rev-vdW-DF2 predicts that CoYC in P4_2/mmc has a density of states within about 0.4 eV of the Fermi level of 0.719 states/eV per atom, a spin polarisation near the Fermi level of -19.98 % and a largest spin moment on one atom of 0.317 μB.